DFT results

With r2SCAN, we obtain for LaAg2Al2 intermetallic in I4/mmm (+0.75% isotropic strain within the (110) plane) an a of 4.532 angstrom, a lattice parameter c of 10.55 angstrom, a theoretical density of 6.264 g/cm³, a mean nearest-neighbour distance of 2.772 angstrom, a shortest Ag nearest-neighbour distance of 2.636 angstrom and a longest Ag–X distance (X = first-shell neighbor) of 2.636 angstrom.
Calculations on NbCu2Al intermetallic in P4mm with PBEsol yield a ⟨ρλ⟩ (orientational average) of 12.37 10⁻¹⁶ Ω m², a (ρλ)_ab of 11.22 10⁻¹⁶ Ω m², a product of resistivity and electron mean free path along the c direction of 15.52 10⁻¹⁶ Ω m², a Hill-averaged Poisson ratio of 0.313, a polycrystalline longitudinal sound velocity of 5.792 km/s and a polycrystalline transverse sound velocity of 3.024 km/s.